With r2SCAN, we obtain for Si diffusion along the Σ3 (111)[1-10] symmetric tilt grain boundary in bcc W (remark: this method missed its lab check) a relative energy of substitutional Si, referenced to the most stable Si state there of 0.29 eV and an energy of interstitial or interstitialcy Si above the most favourable Si configuration there of 0.00 eV.